Computed values

At the r²SCAN level, LaIrGa3 (space group I4mm) shows a volume of 19.9 Å³/atom.
At the r²SCAN level, orthorhombic Fe5Co5PtNi (space group No. 44) shows a lattice constant a of 3.996 Å, a lattice constant b of 4.001 Å and a lattice constant c of 17.65 Å.
According to vdW-DF-C09, monoclinic Ga4AlN2AsP2 (space group No. 6) (remark: doubtful: it includes the strain energy of another functional's geometry) has an energy of mixing from Ga4AlN2P3 and Ga4AlN2As3 in the R3m structure of 4.539 meV/atom.
At the r²SCAN level, cubic ScNiSn (space group No. 216) shows a calculated band gap of 0.00 eV.
According to r2SCAN+rVV10, Zn substituting for Cu in TaNb4Cu4Si4 (space group I4/m) (1 in 8) has a density of states within about 0.4 eV of the Fermi level of 0.296 states/eV per atom.
At the r2SCAN+rVV10 level, a (11-20)-oriented rhombohedral RbNbCl6 surface (space group No. 166) (9.6 Å film) shows an electron affinity of 5.23 eV.
According to r2SCAN+SOC, a (11-20)-oriented rhombohedral Zr2GaN surface (space group No. 160) (8.1 Å film) has a density of states within about 0.2 eV of the Fermi level of 0.582 states/eV per atom.
At the HSE06+D3(BJ) level, Se substituting for Te (site 2 of 4) in W3VS4Te4 (space group P3m1) (1 in 16) (remark: doubtful: it includes the strain energy of another functional's geometry) shows a substitution energy of -0.93 eV.
At the HSE06+D3 level, a sheet of triclinic AlIn2Se3 (space group No. 1) (2 layers) shows an electron affinity of 3.85 eV.
According to r²SCAN, a neutral nitrogen-site vacancy (V_N) (next to 6 Ti) in triclinic Ti5Hf2C2N5 (space group No. 2) (28-atom cell, from the pure elements) has a defect formation energy of 3.25 eV.
According to r²SCAN, monoclinic MoInO4 (space group No. 14) has an energy of formation of -1.98 eV/atom.
According to HSE12s, a neutral Al vacancy (next to 2 Al, 4 As and 2 Sb) in Al2AsSb (space group Cm) (32-atom cell) has a density of states within about 0.4 eV of the Fermi level of 0.305 states/eV per atom.